When the (001) face of arsenopyrite-type CoSb2 (8.6 Å slab) is calculated with LDA (remark: doubtful), the density of states within about 0.2 eV of the Fermi level is 0.804 states/eV per atom.
When the (0001) face of β-Si3N4 (7.3 Å slab) is calculated with HSE06, the ionization potential is 6.63 eV.